Crystal	Space group	Case	Method	Electron effective mass [mₑ]
tetragonal GeO	P4/nmm, tetragonal	2D slab, layer count 3	r2SCAN+rVV10	0.39
W2Se3S	Cm	sheet, 1 layer	rev-vdW-DF2	0.43
Mg3ZnS4	Cmmm	-	mBJ	0.34
2H-MoTe₂	-	-	GLLB-SC	0.49